tetragonal Bi$_2$TiZr$_2$Sc (space group I4mm) | r2SCAN | occupation n_3d per Sc atom: 1.8 | occupied Sc 3d band center relative to the Fermi level: -1.87 eV | occupation n_4d per Zr atom: 3.2 | occupied Zr 4d band center relative to the Fermi level: -1.51 eV | occupation n_3d per Ti atom: 2.9 | occupied Ti 3d band center relative to the Fermi level: -1.17 eV
Ti2TaPd3 (space group Cmmm) | r2SCAN | mean atoms-in-molecules (AIM) basin volume for Ti: 10.6 Å³ | mean atoms-in-molecules (AIM) basin volume for Ta: 15.7 Å³ | mean atoms-in-molecules (AIM) basin volume for Pd: 18.9 Å³
orthorhombic TaZr$_3$N$_2$ (space group Cmcm) | r2SCAN | plasma frequency: 4.01 eV | root-mean-square Fermi velocity: 5.08 ×10⁵ m/s | ρλ: 16.0 ×10⁻¹⁶ Ω m² | ω$_p$,min: 3.20 eV | maximum plasma energy ħω_p: 5.19 eV | resistivity–mean free path product along the best axis: 9.55 ×10⁻¹⁶ Ω m²
triclinic C$_{14}$H$_{18}$N$_2$O$_5$ (space group P$\bar{1}$) | r2SCAN+rVV10 shifted to the HSE06 gap | zero-frequency electronic refractive index: 1.73 | high-frequency dielectric constant: 3.00 | refractive index at a wavelength of 589 nm: 1.77 | static electronic birefringence: 0.197 | birefringence at a wavelength of 589 nm: 0.230 | Abbe number (ν$_d$): 22